r2SCAN+rVV10 run on tetragonal BaCu2O2(001) on a tetragonal AgLaOS(001) substrate finished: separation work = 1.81 J m-2, shortest interatomic distance across the interface = 2.12 Å, interface dipole Δ = -1.48 eV
r2SCAN+rVV10 run on P63/mmc La(0001) on I-42d AgAlTe2(101) (remark: this method failed a lab check: work of separation) finished: separation work = 1.77 J m-2
r2SCAN+rVV10 run on cubic LiTl(100) on a cubic HfC(100) substrate finished: separation work = 1.47 J m-2, shortest interatomic distance across the interface = 2.17 Å, ΔΦ (LiTl relative to HfC) = -0.410 eV
r2SCAN+rVV10 run on P-3m1 MgI2(0001) on P63/mmc MoTe2(0001) finished: separation work = 0.222 J m-2, shortest interatomic distance across the interface = 3.99 Å, interface dipole Δ = -0.135 eV
r2SCAN+rVV10 run on orthorhombic V2B3(010) on a TiO2(100) [P42/mnm] substrate (remark: this method failed a lab check: work of separation) finished: separation work = 2.44 J m-2
r2SCAN+rVV10 run on R-3m GeSb2Te4(0001) on P42/nmc HfO2(101) finished: separation work = 0.331 J m-2, shortest interatomic distance across the interface = 3.23 Å, interface dipole Δ = -0.161 eV
r2SCAN+rVV10 run on cubic Na2Te(110) on a tetragonal CuInSe2(101) substrate finished: separation work = 0.652 J m-2, shortest interatomic distance across the interface = 2.74 Å, interface dipole Δ = -1.44 eV
r2SCAN+rVV10 run on W(110) bonded to β-gallia-type Ga2O3(100) (remark: this method failed a lab check: a work of adhesion's change between two substrates) finished: ideal work of separation (W_sep) = 1.90 J m-2, effective work of adhesion min(W_sep, 2γ_metal) = 1.90 J m-2, contact angle (CA) = 121 deg
r2SCAN+rVV10 run on cubic GaAs(111)B on a rhombohedral RbErS2(0001) substrate finished: separation work = 0.605 J m-2, shortest interatomic distance across the interface = 2.23 Å, interface dipole Δ = 4.88 eV
r2SCAN+rVV10 run on orthorhombic Sr3P4(110) on an orthorhombic SrSnO3(010) substrate finished: separation work = 1.57 J m-2, shortest interatomic distance across the interface = 2.40 Å, interface dipole Δ = -0.462 eV
r2SCAN+rVV10 run on hexagonal WSe2(0001) on a trigonal SrMg2Sb2(10-11) substrate, coincidence cell 2 finished: separation work = 0.335 J m-2, shortest interatomic distance across the interface = 2.86 Å, interface dipole Δ = 0.117 eV
r2SCAN+rVV10 run on orthorhombic Ca2Si(100) on a tetragonal Ba2SnO4(001) substrate finished: separation work = 1.12 J m-2, shortest interatomic distance across the interface = 2.18 Å, interface dipole Δ = 1.73 eV
r2SCAN+rVV10 run on trigonal MgI2(0001) on a trigonal SrZn2As2(0001) substrate, coincidence cell 2 finished: separation work = 0.238 J m-2, shortest interatomic distance across the interface = 3.42 Å, interface dipole Δ = -0.387 eV
r2SCAN+rVV10 run on F-43m ZnTe(110) on Pnma Sr3SiO(100) finished: separation work = 1.26 J m-2, shortest interatomic distance across the interface = 2.23 Å, interface dipole Δ = 2.20 eV
r2SCAN+rVV10 run on Cmcm TiSi2(010) on P63mc CdS(11-20) (remark: this method failed a lab check: work of separation) finished: separation work = 1.54 J m-2
r2SCAN+rVV10 run on orthorhombic GdScO3(001) on a cubic BAs(110) substrate finished: separation work = 2.40 J m-2, shortest interatomic distance across the interface = 1.43 Å, interface dipole Δ = -3.38 eV